{"formula": "orthorhombic FePt2Ni", "sg": "Pmmm, no. 47", "case": "under uniaxial strain of +1.2% in the [001] direction", "xc": "GGA-PBEsol", "V/N [Å³/atom]": 13.2}